| Crystal | Symmetry | System | Method | Remark | Result |
|---|---|---|---|---|---|
| cubic PdPt6Mg | Fm-3m | - | OFR2 | - | density of electronic states g(E) within roughly 0.4 eV on either side of the Fermi level 0.996 states/eV per atom |
| orthorhombic Al2SnO4 | Ama2 | neutral Sn on the Al site (Sn(Al)), 42-atom cell | HSE06 | - | calculated widest DOS gap near the Fermi level EF 1.633 eV; calculated E_gap (HOMO-LUMO) 1.633 eV; M_tot per cell 1 Bohr magnetons; largest local magnetic moment (spin contribution) 0.172 Bohr magnetons |
| Hf4CuGa | P4/mcc | (101) surface, 4.0 Å film | HSE06 | - | work function φ 3.69 eV |
| monoclinic Pd4Mg8Ca | C2/m | Ti substitutional on Ca (Ti(Ca)), 1 in 4 | PBEsol | - | density of electronic states g(E) within roughly 0.4 eV on either side of the Fermi level 0.448 states/eV per atom; spin polarization P close to the Fermi level 5.68 %; M_tot per cell 2.374 Bohr magnetons; largest local magnetic moment (spin contribution) 1.635 Bohr magnetons |
| tetragonal Sn2Pd4Ca | I4/mcm | Cu substitutional on Pd (Cu(Pd)), 1 in 16 | PET-OMat-S (machine-learned potential) | - | substitution energy 0.55 eV |
| WMo3S4Te4 | Cm | As substituting for Te (site 4 of 4), 1 in 16 | HSE06+D3(BJ) | - | calculated widest DOS gap near the Fermi level EF 0.622 eV; calculated E_gap (HOMO-LUMO) 0.000 eV |
| tetragonal TiLaPO | P4/nmm | - | PBEsol | - | density of electronic states g(E) within roughly 0.4 eV on either side of the Fermi level 0.508 states/eV per atom |
| Sr2CaLaIr | P4/mmm | neutral Ir vacancy, 30-atom cell, from the pure elements | r²SCAN+SOC | doubtful: it includes the strain energy of another functional's geometry | E_f 1.01 eV |
| tetragonal Zn4Pd3Co | P4/mmm | - | MACE-MPA-0 (machine-learned potential) | - | V/N 13.9 Å³ per atom |
| rhombohedral CoFe3Mn3 | R3m | - | PET-OMat-S (machine-learned potential) | not the ground state | V/N 10.5 Å³ per atom |
| monoclinic Zn2Y3Si4 (110) surface | C2/m | 11.3 Å film | r²SCAN+D3(BJ) | - | density of electronic states g(E) within roughly 0.2 eV on either side of the Fermi level 0.393 states/eV per atom |
| monoclinic ordered In0.5Ga0.5S0.5Se0.5 | Cm | sheet, 1 layer | r²SCAN+D3(BJ) | - | mean nearest-neighbor separation 2.424 Å; out-of-plane distance between the outermost atoms 3.151 Å; a-axis length 3.813 Å; length of lattice vector b 10.41 Å |
| rhombohedral Ga2NAs | R3m | neutral Ga on the As site (Ga(As)), 28-atom cell, from the pure elements | LAK | doubtful: it includes the strain energy of another functional's geometry | E_f 1.36 eV |
| orthorhombic Co5B2P | Fmmm | Pd substitutional on Co (Pd(Co)) (4-fold site), 1 in 20 | MVS | - | density of electronic states g(E) within roughly 0.4 eV on either side of the Fermi level 0.843 states/eV per atom; spin polarization P close to the Fermi level -59.25 %; M_tot per cell 21.88 Bohr magnetons; largest local magnetic moment (spin contribution) 1.351 Bohr magnetons |
| cubic RhNbTaTi (110) surface | F-43m | 8.9 Å film | r²SCAN | - | surface energy γ 2.35 J/m² |
| monoclinic SbNbO4 | C2/c | - | PBEsol | - | ΔHf -2.17 eV atom⁻¹ |